ZrSi2N4 (Pm) | PET-OMat-S (machine-learned potential) | energy of formation -1.06 eV per atom
Ti2PtNiSn2 (R3m, #160) | MACE-MPA-0 (machine-learned potential) | shear modulus (Hill average) 53.31 GPa | Young's modulus (Hill average) 140.7 GPa | elastic constant C11 203.1 GPa | elastic constant C12 97.15 GPa | elastic constant C13 92.49 GPa | elastic constant C33 201.1 GPa